Calculated properties

Within r2SCAN+rVV10, Ho2MgSn2 (P4/mbm) is found to have a mean atomic volume of 25.6 Å³ per atom. sulvanite-type copper tantalum selenide (100) was studied in DFT-r2SCAN, where its surface energy per unit area equals 0.45 J/m^2. AlZr₅Sb₃ (P6₃/mcm, #193) was studied in the Boltzmann equation for a metal (on r2SCAN's electron-phonon coupling, with PBEsol's spin-orbit correction), where its electronic mean free path ℓ at room temperature from r²SCAN, with any spin–orbit coupling correction included equals 5.6 nm, its r2SCAN electron-phonon resistivity at room temperature, SOC-corrected where applicable equals 71.32 μΩ·cm, its r2SCAN resistivity of a square wire of width 8 nm at room temperature, including any spin-orbit correction equals 83.7 μΩ·cm, its Drude relaxation time at room temperature equals 14.83 fs, its resistivity anisotropy ρ_max/ρ_min (r2SCAN, with any spin-orbit correction) equals 1.51 and its electrical resistivity due to phonon scattering at room temperature in the direction of highest conductivity (r²SCAN plus any spin-orbit coupling correction) equals 55.21 μΩ·cm. Sc₂GeTe₄ (C2/m, #12) was studied in r2SCAN+rVV10, where its calculated lowest direct bandgap equals 0.87 eV.